According to PBE, Ge2Sb2Te5 [P-1, triclinic] (remark: doubtful: the cells may differ in a second way, such as a distortion that only some of them made, so their differences needn't come from the stated change) has an energy relative to the ordered Cm structure of 17.01 meV atom⁻¹.